First-principles data

hydroxylated α-cristobalite SiO2(101) with 4.9 single silanols per nm², reaction O-Ru(EtCp)* + H2O → O-Ru(OH)* + EtCpH (co-reactant's ligand exchange; following O-H* + Ru(EtCp)(dmpd) → O-Ru(EtCp)* + Hdmpd; the grafted Ru is bonded to one O and one OH of the surface; dmpd = 2,4-dimethylpentadienyl), A = 1.63 nm² per surface cell | RPBE//r²SCAN+rVV10 (remark: not checked against measurements) | adsorption energy before reaction (negative if bound) -0.46 eV | reaction energy (from the separated reactants to the separated products) 2.44 eV | reaction energy (from the separated reactants to the separated products, at the best site found) 2.53 eV | reaction energy (from the separated reactants to the adsorbed products, before desorption) 0.22 eV | desorption energy of the gaseous product 2.22 eV
otherwise H-covered Si(110), reaction Ge2H6(g) → Ge2H5* + H* (dissociative adsorption) at two bonded surface atoms (bare Si and bare Si), 1.25 nm² cell | HSE06-D3(BJ)//r²SCAN+rVV10 with a CCSD(T) cluster correction (remark: not checked against measurements) | adsorption energy before reaction (negative if bound) -0.53 eV